At the r2SCAN+rVV10 level, the (0 2 1) surface plane of Ga2TlKTe3 (P2/m, #10) shows a surface energy per unit area of 0.3 J/m^2.
At the r2SCAN+rVV10 level, the (1 0 1) surface plane of SnBiLiS4 (P4/nnc, #126) (remark: perhaps lowered by a distortion) shows a surface energy per unit area of 0.4 J/m^2.
According to r2SCAN+rVV10, the (1 1 0) surface plane of AlZnBiSe4 (P4/nnc, #126) has a surface energy per unit area of 0.3 J/m^2.
At the DFT-r2SCAN level, the (0 0 1) surface plane of NaAlSi6OC4N14 (P2_1, #4) shows a surface energy per unit area of 1.0 J/m^2.
At the DFT-r2SCAN level, the (1 1 -2) surface plane of GaMn3Ba2GeAs3 (P1, #1) shows a surface energy per unit area of 0.6 J/m^2.
According to r2SCAN+rVV10, the (100) surface of HgGeSe3 (P2221) has a surface energy per unit area of 0.3 J/m^2.
According to DFT-r2SCAN, the (0 0 1) surface plane of GaLuCs2O4 (Cc, #9) (remark: may be polar) has a surface energy per unit area of 0.7 J/m^2.
According to DFT-r2SCAN, the (10-13) surface plane of TaZr2B6 (P6/mmm, #191) has a surface energy per unit area of 2.5 J/m^2.